MeNH2 adsorbed on bare cubic TaN(100), distorted, molecular adsorption, coverage 0.65 nm⁻²
functional: r2SCAN+rVV10
remark: the thin slab distorts; the surface is metastable, as it has a lower form
adsorbate net charge from Bader analysis: 0.05 e
work function change upon adsorption: -0.48 eV

SiClF2 adsorbed on Ni-terminated δ-Ni2Si(100) (axes b < a < c)
functional: rev-vdW-DF2
q_ads (Bader): -0.13 e
work-function difference between the surface with and without the adsorbate, one adsorbate per 1.05 nm²: 0.74 eV
highest adsorbate normal-mode frequency (harmonic approximation): 859 cm⁻¹

Si-terminated HfSi(210) slab with SiHBr₂ adsorbed (bulk axes b < c < a)
functional: rev-vdW-DF2
remark: some starts fell apart, so it may be short-lived
q_ads (Bader): -0.75 e
work-function difference between the surface with and without the adsorbate, one adsorbate per 1.07 nm²: 0.24 eV
highest adsorbate normal-mode frequency (harmonic approximation): 2050 cm⁻¹

PH₂ on the mixed aluminum/iridium-terminated IrAl (110) surface
functional: rev-vdW-DF2
q_ads (Bader): 0.04 e
work-function difference between the surface with and without the adsorbate, one adsorbate per 1.02 nm²: -0.37 eV
highest adsorbate normal-mode frequency (harmonic approximation): 2293 cm⁻¹

adsorbed chlorine atom on Si-terminated TiSi₂(111) (C54 phase) in the presence of 18.4 preadsorbed Si atoms per nm², lateral cell area: 1.36 nm²
functional: rev-vdW-DF2
remark: the surface itself rearranges; the layer rearranges into a lower form than its reference; an adsorbed state may be short-lived; the layer is metastable
q_ads (Bader): -0.74 e
adsorption-induced work function change: 0.28 eV
highest adsorbate normal-mode frequency (harmonic approximation): 324 cm⁻¹

CH3CH2C(O)CCHCCHCH adsorbed on Mo(110)
functional: rev-vdW-DF2
q_ads (Bader): -2.65 e
work-function difference between the surface with and without the adsorbate, one adsorbate per 1.12 nm²: -0.61 eV
highest adsorbate normal-mode frequency (harmonic approximation): 3019 cm⁻¹

TaCl₅ on the bare (101) surface of anatase TiO₂, molecular adsorption, coverage 0.86 nm⁻²
functional: r2SCAN+rVV10
adsorbate net charge from Bader analysis: -0.11 e
VL shift upon adsorption: 0.73 eV

PF adsorbed on the (100) facet of RuAl with Al as the terminating layer
functional: rev-vdW-DF2
remark: some starts fell apart, so it may be short-lived
q_ads (Bader): -1.60 e
work-function difference between the surface with and without the adsorbate, one adsorbate per 1.07 nm²: 0.99 eV
highest adsorbate normal-mode frequency (harmonic approximation): 617 cm⁻¹

Al(CH₃CH(CH₂)CH₃)Br/Al₃Ta(110) (Al termination)
functional: rev-vdW-DF2
q_ads (Bader): -0.33 e
work-function difference between the surface with and without the adsorbate, one adsorbate per 1.4 nm²: -0.02 eV
highest adsorbate normal-mode frequency (harmonic approximation): 3001 cm⁻¹

CCHCHCHCO/Rh(211)
functional: rev-vdW-DF2
q_ads (Bader): -0.80 e
work-function difference between the surface with and without the adsorbate, one adsorbate per 1.07 nm²: -0.39 eV
highest adsorbate normal-mode frequency (harmonic approximation): 3054 cm⁻¹

O₃ on mono-Cl-terminated Ge(100)-(2×1), both dimer atoms carrying one Cl each, molecular adsorption, coverage 0.78 nm⁻²
functional: r2SCAN+rVV10
remark: distant slab atoms move, so it may depend on the cell's size; at best metastable, as a reacted form is lower in r2SCAN+rVV10; a bond of the surface opens
adsorbate net charge from Bader analysis: -1.38 e
VL shift upon adsorption: -0.05 eV

WCl₆ adsorbate on a bare silicon (100) substrate, p(2×2) buckled-dimer surface, molecular adsorption, coverage 0.85 nm⁻²
functional: r2SCAN+rVV10
remark: partly dissociated, with a bond stretched by over 18%; at best metastable, as a reacted form is lower in r2SCAN+rVV10
adsorbate net charge from Bader analysis: -1.62 e
VL shift upon adsorption: 0.38 eV
absolute net spin population of the adsorbate from Hirshfeld analysis: 2.01 μ_B

TiCl₄ on clean amorphous Al₂O₃, molecular adsorption, coverage 0.90 nm⁻²
functional: r2SCAN+rVV10
remark: one small patch, and a learned potential made the glass; at best metastable, as a reacted form is lower in r2SCAN+rVV10
adsorbate net charge from Bader analysis: -0.35 e
VL shift upon adsorption: 0.35 eV

SiCl₂CH₃ adsorbed on the (111) facet of CoSi₂ with Si as the terminating layer
functional: rev-vdW-DF2
q_ads (Bader): -0.11 e
work-function difference between the surface with and without the adsorbate, one adsorbate per 1.12 nm²: 0.24 eV
highest adsorbate normal-mode frequency (harmonic approximation): 3028 cm⁻¹

NH2NH adsorbed on Ir(111) precovered with 3.9 NH per nm², 1.03 nm² cell
functional: rev-vdW-DF2
remark: the layer has a lower arrangement that the search missed; the search may have missed a lower arrangement of the layer
q_ads (Bader): -0.18 e
adsorption-induced work function change: -0.98 eV
highest adsorbate normal-mode frequency (harmonic approximation): 3356 cm⁻¹

Ti(CH3)Cp adsorbed on Al-terminated Al3Ti(110)
functional: rev-vdW-DF2
q_ads (Bader): -0.21 e
work-function difference between the surface with and without the adsorbate, one adsorbate per 1.4 nm²: -0.48 eV
highest adsorbate normal-mode frequency (harmonic approximation): 3156 cm⁻¹

SiH₄ adsorption on AlN(0001) covered by NH₂ on 0.75 and NH₃ on 0.25 of the top Al atoms, molecular adsorption, coverage 1.00 nm⁻²
functional: r2SCAN+rVV10
remark: the slab has an unscreened polarization field
adsorbate net charge from Bader analysis: -0.01 e
VL shift upon adsorption: 0.11 eV

Ti(NH)Cl adsorbed on N/Ti-terminated TiN(100)
functional: rev-vdW-DF2
q_ads (Bader): -0.35 e
work-function difference between the surface with and without the adsorbate, one adsorbate per 1.07 nm²: 0.58 eV
highest adsorbate normal-mode frequency (harmonic approximation): 3436 cm⁻¹

HNEt2 adsorbed on fluorinated monoclinic HfO2(-111), with 18.3 F per nm², molecular adsorption, coverage 0.76 nm⁻²
functional: r2SCAN+rVV10
remark: the surface is metastable, as it has a lower form; a bond of the surface opens
adsorbate net charge from Bader analysis: 0.17 e
VL shift upon adsorption: -0.73 eV

COS adsorbed on β-Si3N4(0001) with 6.0 NH2 and 6.0 NH per nm², coverage 0.67 per nm², intact
functional: r2SCAN+rVV10
adsorbate net charge from Bader analysis: -0.02 e
VL shift upon adsorption: 0.12 eV

CH3NCH2CHN(CH2)CH3 adsorbed on Ni/Si-terminated NiSi(111)
functional: rev-vdW-DF2
q_ads (Bader): -1.88 e
work-function difference between the surface with and without the adsorbate, one adsorbate per 1.16 nm²: -1.08 eV
highest adsorbate normal-mode frequency (harmonic approximation): 3049 cm⁻¹

atomic Al on Ni(111)
functional: rev-vdW-DF2
q_ads (Bader): 0.99 e
work-function difference between the surface with and without the adsorbate, one adsorbate per 0.85 nm²: -0.48 eV
highest adsorbate normal-mode frequency (harmonic approximation): 277 cm⁻¹

B₂H₆ adsorbed on α-quartz SiO₂(0001) with 9.7 × 10¹⁴ geminal silanols per cm², molecular adsorption, coverage 0.70 nm⁻²
functional: r2SCAN+rVV10
adsorbate net charge from Bader analysis: 0.01 e
VL shift upon adsorption: -0.04 eV

CH₃CH(CH₃)OH* on Ru(0001) at an EtCp precoverage of 1.9 nm⁻², lateral cell area: 1.59 nm²
functional: rev-vdW-DF2
q_ads (Bader): -0.05 e
adsorption-induced work function change: -0.26 eV
highest adsorbate normal-mode frequency (harmonic approximation): 3244 cm⁻¹

atomic F adsorbed on bare Si0.5Ge0.5(100), with buckled dimers (p(2×2)), adsorbate surface density 0.82 × 10¹⁸ m⁻²
functional: r2SCAN+rVV10
remark: one random arrangement of the alloy
adsorbate net charge from Bader analysis: -0.88 e
VL shift upon adsorption: 0.13 eV
absolute net spin population of the adsorbate from Hirshfeld analysis: 0.00 μ_B

SiCl2F adsorbed on Si-terminated tetragonal WSi2(112)
functional: rev-vdW-DF2
remark: some starts fell apart, so it may be short-lived
q_ads (Bader): -0.30 e
work-function difference between the surface with and without the adsorbate, one adsorbate per 1.24 nm²: 0.43 eV
highest adsorbate normal-mode frequency (harmonic approximation): 849 cm⁻¹

AlCl₃ on fluorinated m-ZrO₂(001) (7.5 bridging F/nm²), molecular adsorption, coverage 0.93 nm⁻²
functional: r2SCAN+rVV10
adsorbate net charge from Bader analysis: 0.12 e
VL shift upon adsorption: 0.68 eV

pyridine adsorbed on a free monolayer of MoS2, with one top S in 16 missing, coverage 0.72 per nm², intact
functional: r2SCAN+rVV10
adsorbate net charge from Bader analysis: 0.02 e
VL shift upon adsorption: -0.15 eV

Rh(CH3C(O)CC(CH3)O)(acac)2 adsorbed on Al/Rh-terminated RhAl(110), acac: acetylacetonate
functional: rev-vdW-DF2
remark: the surface itself rearranges; close to its periodic image, so may depend on the cell's size
q_ads (Bader): -3.71 e
work-function difference between the surface with and without the adsorbate, one adsorbate per 1.77 nm²: -1.44 eV
highest adsorbate normal-mode frequency (harmonic approximation): 3117 cm⁻¹

CF₄ on an initially clean (100) surface of MgO, molecular adsorption, coverage 0.71 nm⁻²
functional: r2SCAN+rVV10
adsorbate net charge from Bader analysis: -0.05 e
VL shift upon adsorption: -0.10 eV

CH₃CH₂CH₂C on the mixed aluminum/nickel-terminated NiAl (110) surface
functional: rev-vdW-DF2
q_ads (Bader): -1.30 e
work-function difference between the surface with and without the adsorbate, one adsorbate per 0.94 nm²: -0.38 eV
highest adsorbate normal-mode frequency (harmonic approximation): 3011 cm⁻¹

cyclo[CH₂CH₂CHCHCH₂CHCHCH]/PtSi(011), Si-terminated (axes b < a < c)
functional: rev-vdW-DF2
remark: the surface itself rearranges
q_ads (Bader): -1.69 e
work-function difference between the surface with and without the adsorbate, one adsorbate per 1.58 nm²: -0.65 eV
highest adsorbate normal-mode frequency (harmonic approximation): 3019 cm⁻¹